First-principles data

gaseous LaHEt2, name: diethylhydridolanthanum | ωB97X-D3(BJ) | La–H interatomic distance (central atom to ligand): 2.181 Å | La–C interatomic distance (central atom to ligand): 2.469 Å | C–La–C interatomic angle: 113 deg | C–La–H valence angle: 119 deg